Ti5MnCo6 in Cmmm
functional: r2SCAN
bulk modulus: 163 GPa

C3H9Br2N in P2_1/c
functional: r2SCAN+rVV10
bulk modulus: 13 GPa

Sr2AgO3 in Immm
functional: r2SCAN
bulk modulus: 98 GPa

La6Ag5 in Immm
functional: r2SCAN
bulk modulus: 38 GPa